Q: What does optB86b-vdW give for the (110) surface plane of Mg1 Pd1 Rh1 Sc1 in F-43m (thickness t = 11.2 Å)?
A: The electronic density of states near the Fermi level (within about 0.2 eV) is 0.518 states/eV per atom.

Task: estimate the PBEsol result for the (101) surface of Nb2MoGa2 in P4/mbm (10.9 Å film).
Answer: electronic density of states near the Fermi level (within about 0.2 eV) 0.603 states/eV per atom

Q: What does PBEsol+SOC give for the (010) surface plane of Co3 Fe2 Mn1 in Cmmm (thickness t = 4.0 Å)?
A: The electronic density of states near the Fermi level (within about 0.2 eV) is 1.016 states/eV per atom, the highest spin magnetic moment among all atomic sites is 3.133 Bohr magnetons and the largest magnitude of the atomic orbital moment μL is 0.077 Bohr magnetons.

Q: What does r²SCAN+SOC give for the (11-20) surface plane of Ag1 La2 Si3 in P-6m2 (thickness t = 6.3 Å)?
A: The electronic density of states near the Fermi level (within about 0.2 eV) is 0.643 states/eV per atom.

Q: What does HSE06 give for the (110) surface plane of Heusler TiPd₂Sn (thickness t = 9.0 Å)?
A: The electronic density of states near the Fermi level (within about 0.2 eV) is 0.563 states/eV per atom.

Task: estimate the PBEsol result for the (100) surface plane of Fe1 Ru3 Sc4 in I4/mmm (thickness t = 4.5 Å) (remark: doubtful).
Answer: electronic density of states near the Fermi level (within about 0.2 eV) 0.868 states/eV per atom and spin polarization around the Fermi energy -30.55 %

Q: What does HSE06 give for Co3 Ge2 Zn2 in R-3m?
A: The electronic density of states near the Fermi level (within about 0.2 eV) is 0.392 states/eV per atom.

Q: What does PBEsol give for the (010) surface plane of Cu1 Sc3 in Immm (thickness t = 7.1 Å)?
A: The electronic density of states near the Fermi level (within about 0.2 eV) is 1.849 states/eV per atom.

Task: estimate the vdW-DF3-opt2 result for a 2D sheet of Bi1 Mg1 Zn1 in C2/m (3 layers thick).
Answer: electronic density of states near the Fermi level (within about 0.2 eV) 0.251 states/eV per atom

Task: estimate the HSE06+D3(BJ) result for a sheet of VTe5 in Cmcm (1 layer).
Answer: electronic density of states near the Fermi level (within about 0.2 eV) 0.126 states/eV per atom and highest spin magnetic moment among all atomic sites 1.826 Bohr magnetons

Task: estimate the HSEsol result for the (110) surface plane of Ni2 Pd1 Ti3 in P4/mmm (thickness t = 7.9 Å).
Answer: electronic density of states near the Fermi level (within about 0.2 eV) 0.705 states/eV per atom

Q: What does HISS give for the (100) surface plane of Cl1 Cu1 I1 O2 Sr2 in I4mm (thickness t = 9.9 Å)?
A: The electronic density of states near the Fermi level (within about 0.2 eV) is 0.169 states/eV per atom.

Task: estimate the r²SCAN+rVV10 result for MnIr2Al3 in P4/mmm.
Answer: electronic density of states near the Fermi level (within about 0.2 eV) 0.285 states/eV per atom, spin polarization around the Fermi energy -14.54 % and highest spin magnetic moment among all atomic sites 2.982 Bohr magnetons

Task: estimate the PBEsol result for the (110) surface plane of Ag1 Zn2 Zr1 in Fm-3m (thickness t = 4.5 Å).
Answer: electronic density of states near the Fermi level (within about 0.2 eV) 0.627 states/eV per atom

Task: estimate the HSE06 result for Cu2 Ga1 La1 Sn1 in P4/nmm (remark: doubtful).
Answer: electronic density of states near the Fermi level (within about 0.2 eV) 0.369 states/eV per atom

Q: What does r2SCAN give for the (11-20) surface of TaNbInC in P-6m2 (7.9 Å film)?
A: The electronic density of states near the Fermi level (within about 0.2 eV) is 0.656 states/eV per atom.

Task: estimate the r2SCAN result for the (110) surface plane of In5 Pt1 in I4/mcm (thickness t = 3.5 Å).
Answer: electronic density of states near the Fermi level (within about 0.2 eV) 0.538 states/eV per atom

Q: What does r²SCAN+SOC give for the (110) surface of PdCuAl2 in Fm-3m (10.6 Å film) (remark: doubtful)?
A: The electronic density of states near the Fermi level (within about 0.2 eV) is 0.284 states/eV per atom.

Q: What does PBEsol give for a (100) film of MnAl (about 8 Å thick (on the ordered crystal's own axes), with Sn for the outermost Al)?
A: The electronic density of states near the Fermi level (within about 0.2 eV) is 0.658 states/eV per atom, the spin polarization around the Fermi energy is -3.04 % and the highest spin magnetic moment among all atomic sites is 2.579 Bohr magnetons.

Task: estimate the HSE06 result for the (110) surface of Hf3Zr2CN4 in I4mm (9.1 Å film).
Answer: electronic density of states near the Fermi level (within about 0.2 eV) 0.228 states/eV per atom

Task: estimate the HISS result for a (11-20) film of CaLa2Ir (about 8 Å thick (on the ordered crystal's own axes), with Y for the outermost Ca).
Answer: electronic density of states near the Fermi level (within about 0.2 eV) 0.769 states/eV per atom, spin polarization around the Fermi energy 14.62 % and highest spin magnetic moment among all atomic sites 0.732 Bohr magnetons

Task: estimate the PBEsol result for the (010) surface plane of Al6 Cu5 Ni1 in Cmmm (thickness t = 18.5 Å).
Answer: electronic density of states near the Fermi level (within about 0.2 eV) 0.232 states/eV per atom

Task: estimate the HSE06 result for Ga2 Sn1 Sr1 Zn1 in Imm2.
Answer: electronic density of states near the Fermi level (within about 0.2 eV) 0.160 states/eV per atom

Q: What does PBEsol give for the (110) surface plane of Au5 Pt4 in I4/mmm (thickness t = 6.0 Å)?
A: The electronic density of states near the Fermi level (within about 0.2 eV) is 0.902 states/eV per atom.